Q: What does ωB97X-D3(BJ) give for the gas-phase oxygen transfer Ir(CH2CHCH2)(CO)3 + N2O → IrO(CH2CHCH2)(CO)3 + N2?
A: The transition-state entropy at 298 K and 1 bar (relative to the separated reactants, singlet path, step 2 of 2) is -102.1 J/(mol K) and the zero-point contribution to the transition-state enthalpy (relative to the separated reactants, singlet path, step 2 of 2) is -8.3 kJ/mol.